{"formula": "Al2PAs", "sg": "Pmn21", "case": "-0.8% biaxial strain in the (001) plane", "xc": "LDA", "calculated smallest direct gap [eV]": 1.635}
{"formula": "zirconium(IV) sulfide", "case": "two-dimensional (2D) nanosheet, +1% uniaxial strain along a shortest lattice vector", "xc": "PBE", "energy relative to the unstrained cell [meV/atom]": 0.808, "uniaxial stress, positive in tension [N/m]": 0.702}
{"formula": "InGaAlN3", "sg": "Cc, No. 9", "xc": "PBEsol", "mean electron effective mass [m_e]": 0.17}
{"formula": "nickel(II) oxide", "case": "two-dimensional (2D) nanosheet, -1% biaxial strain in its plane", "xc": "HSE06", "remark": "doubtful: the cells may be in different spin or electronic states, so their differences needn't come from the stated change", "largest spin moment on one atom [μB]": 0.000}
{"formula": "InAl2P2As", "sg": "P3m1", "xc": "revPBE+D3(BJ)", "hole mass (harmonic mean over directions) [m_e]": 0.247}
{"formula": "Ni3Cd3AlAs", "sg": "Pmm2", "xc": "PBEsol", "longest distance from Ni to its first shell of neighbours [Å]": 3.021}
{"formula": "rock-salt cesium fluoride", "sg": "Fm-3m, No. 225", "experiment": "band gap = 10.0 eV", "xc": "HSE06@PBE", "calculated band gap [eV]": 7.53}
{"formula": "ordered AlAs0.25Sb0.75", "sg": "Cmmm, No. 65", "xc": "PBE", "formation energy [eV/atom]": 0.18}
{"formula": "Ga2Al2PSb3", "sg": "Pm", "xc": "PBEsol", "shear modulus (Hill average) [GPa]": 31.19, "Young's modulus (Hill average) [GPa]": 79.18, "Poisson's ratio (Hill average)": 0.270, "Vickers hardness (empirical estimate) [GPa]": 4.709, "longitudinal speed of sound in a polycrystal [km/s]": 4.637, "transverse speed of sound in a polycrystal [km/s]": 2.605}
{"formula": "WSnS4", "sg": "P-6m2, No. 187", "xc": "PBE+D3(BJ)", "lattice constant a [Å]": 3.361, "lattice constant c [Å]": 11.97, "density [g/cm³]": 6.109, "mean distance to the nearest neighbour [Å]": 2.500}
{"formula": "PdAg4Cd2In", "sg": "R-3m", "case": "at 1.5 GPa", "xc": "PBE", "density of states within about 0.2 eV of the Fermi level [states/eV per atom]": 0.288}
{"formula": "TaNiSi2", "sg": "P4/mmm, No. 123", "xc": "PBEsol", "volume [Å³/atom]": 13.2}
{"formula": "scandium aluminate", "sg": "R32, No. 155", "case": "+0.75% biaxial strain in the (11-20) plane", "xc": "rigid-ion Morse (force field)", "energy relative to the unstrained cell [meV/atom]": 1.348, "mean in-plane stress, positive in tension [GPa]": 2.839}
{"formula": "Ti2TaVO8", "sg": "Pmm2, No. 25", "case": "+3% shear strain between [100] and [001]", "xc": "PBEsol", "mean distance to the nearest neighbour [Å]": 1.859, "shortest distance from Ti to its first shell of neighbours [Å]": 1.812, "longest distance from Ti to its first shell of neighbours [Å]": 1.987}
{"formula": "SnGeO3", "sg": "Amm2, No. 38", "xc": "PBEsol", "remark": "doubtful: it includes the strain energy of another functional's geometry", "formation energy [eV/atom]": -1.32}
{"formula": "LiGaF4", "sg": "P-43m", "xc": "PBE", "volume [Å³/atom]": 13.1}
{"formula": "ordered CdSe0.25Te0.75", "sg": "R3m, No. 160", "case": "+3% biaxial strain in the (10-10) plane", "xc": "PBEsol", "remark": "doubtful: the gap is so narrow that the bands may be crossed or inverted", "calculated smallest direct gap [eV]": 0.104}
{"formula": "HgSnSeTe", "sg": "R3m, No. 160", "xc": "PBE", "volume [Å³/atom]": 28.5}
{"formula": "HfTeS2", "case": "sheet", "xc": "PBE", "formation energy [eV/atom]": -1.04}
{"formula": "As4O3S3", "sg": "C2, No. 5", "xc": "HSE06@PBE", "calculated band gap [eV]": 3.00}
{"formula": "wurtzite cadmium selenide", "sg": "P6_3mc, No. 186", "case": "-1.6% biaxial strain in the (11-20) plane", "xc": "PBEsol", "lowest optical phonon at the zone centre (negative if imaginary) [cm⁻¹]": 29.34}
{"formula": "cuprite-type silver(I) oxide", "experiment": "band gap = 1.46 eV (p-type)", "xc": "LDA+U", "remark": "doubtful: the gap is so narrow that the bands may be crossed or inverted", "calculated smallest direct gap [eV]": 0.106}
{"formula": "zincite (zinc(II) oxide)", "experiment": "band gap = 3.2 eV (wurtzite)", "xc": "GW (G₀W₀@PBE)", "calculated band gap [eV]": 1.89}
{"formula": "body-centered cubic sodium", "experiment": "shear modulus = 2.52 GPa (bcc), Young's modulus = 6.8 GPa (bcc, 298 K), C11 = 7.32 GPa (single crystal, 298 K), C12 = 6.22 GPa (cubic, single crystal, 299 K)", "xc": "PBEsol+SOC", "density of states within about 0.2 eV of the Fermi level [states/eV per atom]": 0.452, "mean Fermi velocity [10⁵ m/s]": 10.74, "shear modulus (Hill average) [GPa]": 2.77, "Young's modulus (Hill average) [GPa]": 7.45, "elastic constant C11 [GPa]": 8.89, "elastic constant C12 [GPa]": 7.52}